Simulation summary

1. Ga2SbSe4 [P4/nnc], Br on Se's site: DD-RSH-CAM (1+/3-) defect level above the top of the valence band 1.94 eV, (1+/3-) defect level below the bottom of the conduction band 0.76 eV
2. BiCr4O14Rb [P21/c], Pb_Bi defect: DD-RSH-CAM (1+/1-) defect level above the top of the valence band 2.14 eV, (1+/1-) defect level below the bottom of the conduction band 2.71 eV